Calculated properties

r2SCAN+rVV10 gives the reaction SiH3CH3(g) → SiH2CH3* + H* (dissociative adsorption; SiH2CH3 goes to the As atom and H to the Si atom) at the two atoms of one dimer (bare Si and bare As) on clean Si(001)-(2×1) (periodic surface cell, 2.36 nm²) (remark: not checked against measurements) an adsorption energy before reaction (negative if bound) of -0.54 eV and a reaction energy (from the separated reactants to the product) of -1.39 eV.

RPBE//r2SCAN+rVV10 gives the reaction N-H* + SiMe3(NMe2) → N-SiMe3* + HNMe2 (first ligand exchange) on AlN(10-10), with one NH2 on each top Al and one H on each top N (0.93 nm² cell) (remark: not checked against measurements) an adsorption energy before reaction (negative if bound) of 0.36 eV, a reaction energy (from the separated reactants to the separated products) of 0.40 eV, a reaction energy (from the separated reactants to the adsorbed products, before desorption) of 0.68 eV and a desorption energy of the gaseous product of -0.28 eV.

HSE06-D3(BJ)//r2SCAN+rVV10 with a CCSD(T) cluster correction gives the etch step (*O)2Si(OH)2 + H2O(g) → (*O)Si(OH)3 + *OH (H2O breaking the Si-O back bond, with a neighbouring group of the surface as the proton's relay; once the site has reacted with 1 H2O) on OH-terminated amorphous SiO2 (4.1 OH nm⁻²) (initial coordination shell of the reacting Si: 4 O at 1.61, 1.63, 1.63 and 1.63 Å, scissile bond 1.63 Å, supercell area 1.45 nm²) (remark: not checked against measurements; one patch of a glass that a learned potential made; one site of one small amorphous model; the surface is metastable, as it has a lower form) an adsorption energy before reaction (negative if bound) of -0.67 eV and a reaction energy (from the separated reactants to the product) of -0.21 eV.

r2SCAN+rVV10 gives the reaction SiH3Cl(g) → SiH2Cl* + H* (dissociative adsorption; SiH2Cl goes to the Ge atom and H to the Si atom) at neighbouring atoms of two dimers in one row (bare Si and bare Ge) on clean Si(001)-(2×1) (periodic surface cell, 2.36 nm²) (remark: not checked against measurements) an adsorption energy before reaction (negative if bound) of -0.48 eV.

ωB97M-V//r2SCAN+rVV10 gives the ligand transfer F* + HBr → Br* + HF, which hands Br to a top Zr atom (originally bonded to 5 F and 3 O) on F-terminated m-ZrO2(-111) (18.0 F nm⁻²) (1.33 nm^2 surface supercell) (remark: not checked against measurements; the starting site has a lower form; the surface is metastable, as it has a lower form) an adsorption energy before reaction (negative if bound) of -0.37 eV.

rev-vdW-DF2//r2SCAN+rVV10 gives the reaction SiH4(g) + Cl* → H* + SiH3Cl(g) (exchange with a surface group; the two bonds swap partners) at a surface Si atom on Cl-terminated Si(001)-(2×1) with one subsurface C atom directly below the reaction site (periodic surface cell, 2.36 nm²) (remark: not checked against measurements) an adsorption energy before reaction (negative if bound) of -0.14 eV, a reaction energy (from the separated reactants to the separated products) of -0.03 eV, a reaction energy (from the separated reactants to the adsorbed products, before desorption) of -0.26 eV and a desorption energy of the gaseous product of 0.23 eV.

rev-vdW-DF2//r2SCAN+rVV10 gives the reaction AsH3(g) → AsH2* + H* (dissociative adsorption; AsH2 goes to the Ge adatom and H to the Ge rest atom) at an adatom and the nearest rest atom (bare Ge and bare Ge) on clean Ge(111)-2×2 with adatoms (1.66 nm² cell) (remark: not checked against measurements) an adsorption energy before reaction (negative if bound) of -0.26 eV and a reaction energy (from the separated reactants to the product) of -0.80 eV.

rev-vdW-DF2//r2SCAN+rVV10 gives the reaction Si3H8(g) → Si2H5* + SiH3* (dissociative adsorption) at two neighbouring atoms of a step's edge (bare Si and bare Si) on otherwise H-passivated Si(001)-2×1 surface with non-rebonded SB steps (periodic surface cell, 4.73 nm²) (remark: not checked against measurements) an adsorption energy before reaction (negative if bound) of -0.49 eV and a reaction energy (from the separated reactants to the product) of -2.50 eV.

rev-vdW-DF2//r2SCAN+rVV10 gives the etch step *Al + *OH + HF(g) → *Al-F + H2O(g) (HF turning OH into H2O) on hydroxylated α-Al2O3(0001), with 5.1 terminal OH and 5.1 bridging OH per nm² (1.37 nm^2 surface supercell) (remark: not checked against measurements) an adsorption energy before reaction (negative if bound) of -0.84 eV, a reaction energy (from the separated reactants to the separated products) of -0.50 eV, a reaction energy (from the separated reactants to the adsorbed products, before desorption) of -1.34 eV and a desorption energy of the gaseous product of 0.84 eV.

RPBE//r2SCAN+rVV10 predicts that the etch step (*N)2SiF2 + HF(g) → (*N)SiF3 + *NH (HF breaking the Si-N back bond; once the site has reacted with 1 HF; the site also has a dative bond to *NH2) on β-Si3N4(0001) surface with 6.0 F atoms and 6.0 NH groups per nm² (supercell cross-section 1.50 nm²) (remark: not checked against measurements; a lower adsorbed state, with the proton already passed, may exist) has an adsorption energy before reaction (negative if bound) of -0.05 eV.

r2SCAN+rVV10 predicts that the reaction SiH4 → SiH3* + H* (dissociative adsorption) on bare W(110) (1.13 nm² cell) (remark: not checked against measurements) has an adsorption energy before reaction (negative if bound) of -3.14 eV and a reaction energy (from the separated reactants to the product) of -3.52 eV.

r2SCAN+rVV10 gives the ligand transfer F* + Ga(CH3)3 → CH3* + GaF(CH3)2, which hands CH3 to a top Zn atom (originally bonded to 4 F and 1 O) on fluorine-passivated wurtzite ZnO(10-10) with 11.9 fluorine atoms per nm² (1.34 nm^2 surface supercell) (remark: not checked against measurements; the surface is metastable, as it has a lower form) an adsorption energy before reaction (negative if bound) of -0.91 eV, a reaction energy (from the separated reactants to the separated products) of 0.23 eV, a reaction energy (from the separated reactants to the adsorbed products, before desorption) of -1.29 eV, a desorption energy of the gaseous product of 1.52 eV and a reaction energy (from the separated reactants to the separated products, in the surface's lowest form found) of 0.05 eV.

HSE06-D3(BJ)//r2SCAN+rVV10 predicts that the ligand transfer Cl* + H(Me2amd) → Me2amd* + HCl (Me2amd = N,N'-dimethylacetamidinate), which hands Me2amd to a top Cu atom (originally bonded to 3 Cl) on CuCl surface with (110) orientation (1.60 nm^2 surface supercell) (remark: not checked against measurements; the whole slab distorted, so it may not be the real surface) has an adsorption energy before reaction (negative if bound) of -1.33 eV, a reaction energy (from the separated reactants to the adsorbed products, before desorption) of 0.41 eV and a reaction energy (from the separated reactants to the separated products, in the surface's lowest form found) of 0.28 eV.

r2SCAN+rVV10 predicts that the ligand transfer F* + Hhfac → hfac* + HF, which hands hfac to a top Hf atom (originally bonded to 5 F and 1 O) on a-HfO2 with 6.7 F/nm² (1.19 nm^2 surface supercell) (remark: not checked against measurements; one patch of a glass that a learned potential made; the surface is metastable, as it has a lower form) has an adsorption energy before reaction (negative if bound) of -1.42 eV, a reaction energy (from the separated reactants to the separated products) of -0.45 eV, a reaction energy (from the separated reactants to the adsorbed products, before desorption) of -0.44 eV, a desorption energy of the gaseous product of -0.01 eV and a reaction energy (from the separated reactants to the separated products, in the surface's lowest form found) of -0.56 eV.

r2SCAN+rVV10 gives the reaction Ga(CH3)3(g) → Ga(CH3)2* + CH3* (dissociative adsorption; Ga(CH3)2 goes to the As atom and CH3 to the Ga atom) at the two atoms of one dimer (bare Ga and bare As) on clean GaAs(001)-c(4×4)α surface (middle dimer of the dimer group, 1.28 nm² slab cell) (remark: not checked against measurements) an adsorption energy before reaction (negative if bound) of -0.55 eV and a reaction energy (from the separated reactants to the product) of -1.38 eV.

rev-vdW-DF2//r2SCAN+rVV10 gives the reaction N-H* + MoO2Cl2 → N-MoO2Cl* + HCl (first ligand exchange) on TiN(111), with a full layer of NH in the places of the next N (periodic surface cell, 0.93 nm²) (remark: not checked against measurements; the path was followed in a higher electronic state) an adsorption energy before reaction (negative if bound) of -0.90 eV.

rev-vdW-DF2//r2SCAN+rVV10 predicts that the reaction PH3(g) → PH2* + H* (dissociative adsorption) at the two atoms of one dimer (bare Si and bare Si) on clean Si(001)-(2×1) with a subsurface Sn atom under the reaction site (periodic surface cell, 2.36 nm²) (remark: not checked against measurements; the adsorbed state is at another site) has an adsorption energy before reaction (negative if bound) of -1.15 eV.

RPBE//r2SCAN+rVV10 gives the reaction TiCl4 → TiCl3* + Cl* (dissociative adsorption) on bare Mo(110) (1.12 nm² cell) (remark: not checked against measurements) an adsorption energy before reaction (negative if bound) of -1.68 eV and a reaction energy (from the separated reactants to the product, at the best site found) of -1.69 eV.

RPBE//r2SCAN+rVV10 predicts that the reaction O-H* + SnCl4 → O-SnCl3* + HCl (first ligand exchange) on hydroxyl-covered β-Ga2O3(010) surface bearing 5.8 terminal and 5.8 bridging OH groups nm⁻² (periodic surface cell, 1.37 nm²) (remark: not checked against measurements) has an adsorption energy before reaction (negative if bound) of -0.19 eV, a reaction energy (from the separated reactants to the separated products) of 0.60 eV, a reaction energy (from the separated reactants to the separated products, at the best site found) of 0.28 eV, a reaction energy (from the separated reactants to the adsorbed products, before desorption) of 0.95 eV and a desorption energy of the gaseous product of -0.35 eV.

rev-vdW-DF2//r2SCAN+rVV10 predicts that the ligand transfer O* + SF4 → O-SF3* + F*, which hands F to a top Cu atom (originally bonded to 1 O) on bare Cu2O(111) (1.24 nm² cell) (remark: not checked against measurements) has an adsorption energy before reaction (negative if bound) of -0.85 eV and a reaction energy (from the separated reactants to the product, at the best site found) of -0.78 eV.